Simulation summary

Crystal, Symmetry, Case, Theory, Result
LaIn2BiSe4, P2/m, "biaxially strained by +2.4% in the (010) plane, cell otherwise fixed", r2SCAN, avg. NN distance r_NN 3.095 Å; shortest In nearest-neighbour distance 3.332 Å; distance from In to its farthest first-shell neighbor 3.413 Å
BaPdBN, P4/nmm, constrained to the CaPdBN lattice, r2SCAN, avg. NN distance r_NN 1.863 Å; mean bond length between the Ba site and its 5 nearest neighbours 2.658 Å
Pd3NiAu2, P4/mmm, constrained to the Pd3NiCu2 lattice, PBEsol, avg. NN distance r_NN 2.532 Å; mean bond length between the Au site and its 8 nearest neighbours 2.618 Å
Cs2PdS2, Cmc2_1, "biaxially strained by -3.6% in the (100) plane, cell otherwise fixed", HSE06, avg. NN distance r_NN 2.769 Å; shortest S nearest-neighbour distance 2.376 Å; distance from S to its farthest first-shell neighbor 2.379 Å
LiLa2O3H, Immm, +1.5% shear strain between [100] and [010], HSE06, avg. NN distance r_NN 2.112 Å; shortest H nearest-neighbour distance 1.778 Å; distance from H to its farthest first-shell neighbor 1.778 Å
C2H6Cd, P2_1/c, applied [010]–[100] shear of +4.5%, HSE06+D3, avg. NN distance r_NN 1.207 Å; shortest Cd nearest-neighbour distance 2.128 Å; distance from Cd to its farthest first-shell neighbor 2.137 Å
HfWMn4, F-43m, "+4.5% uniaxial deformation along [111], cell otherwise fixed", r2SCAN, avg. NN distance r_NN 2.531 Å; shortest Hf nearest-neighbour distance 2.798 Å; distance from Hf to its farthest first-shell neighbor 3.006 Å
lanthanum sulfide iodide (LaSI), R-3m, constrained to the SmSI lattice, rev-vdW-DF2, avg. NN distance r_NN 2.955 Å; mean bond length between the La site and its 4 nearest neighbours 2.802 Å